Within rVV10, CFN (space group Pmmn) is found to have a calculated bandgap of 5.19 eV.
Within HSE06, CsK2F3 (space group P-3m1) is found to have a calculated bandgap of 7.75 eV.
Within r2SCAN, Ga3PAs2 (space group C2/c) is found to have a calculated bandgap of 0.00 eV.
MnGe2 (space group I4/mmm) was studied in HISS, where its calculated bandgap equals 0.00 eV.
AuPb (space group P63/mmc) (on the lattice of AuSn) was studied in HISS+SOC, where its calculated bandgap equals 0.00 eV.
Within HSE06, Ga2AlPSe3 (space group Cm) is found to have a calculated bandgap of 1.49 eV.
Within AM05+SOC, Ni2Cu3 (space group Immm) is found to have a calculated bandgap of 0.00 eV.
Within PBEsol+DMFT, W2CoAg (space group Pmm2) is found to have a calculated bandgap of 0.00 eV.
Hg5S3Se2 (space group Cm) (+0.8% uniaxial strain along [010]) was studied in PBE0, where its calculated bandgap equals 0.64 eV.
Zr2STe3 (space group Pm) (on the lattice of Ti2STe3) was studied in optPBE-vdW, where its calculated bandgap equals 0.00 eV.
Within HSE06+D3(BJ), C4S6 (space group P21/c) is found to have a calculated bandgap of 2.32 eV.
Within HSE06, Y3NiZn2Al3 (space group P-62m) (-2% uniaxial strain along [0001]) is found to have a calculated bandgap of 0.00 eV.
C26H10N4O4 (space group P-1) was studied in rVV10, where its calculated bandgap equals 0.39 eV.
Within LDA, In3GaP3As (space group Cm) (remark: doubtful: the gap is so narrow that the bands may be crossed or inverted) is found to have a calculated bandgap of 0.13 eV.
Within PBEsol, MnFeSn2 (space group P4/mmm) (remark: not the ground state) is found to have a calculated bandgap of 0.00 eV.
TiIrO4 (space group Cmmm) was studied in BEEF-vdW, where its calculated bandgap equals 0.00 eV.